First-principles data

At the r²SCAN level, GaSn3C3N [Pm, monoclinic] shows an enthalpy of formation of 0.4 eV/atom.
According to r²SCAN, CaScGa [P4/nmm, tetragonal] has an enthalpy of formation of -0.5 eV/atom.
According to vdW-DF2, BaCdOPo [P6_3mc, hexagonal] ((10-10) plane strained biaxially by +2.25%) has an average volume per atom of 33 Å³/atom.
At the rSCAN level, Au4InPd7 [P-43m, cubic] (remark: doubtful: the cell and its end members may not have kept one structure) shows an excess enthalpy over a mechanical mixture of Fm-3m AuIn2 and Fm-3m AuPd2 of -121.5 meV/atom.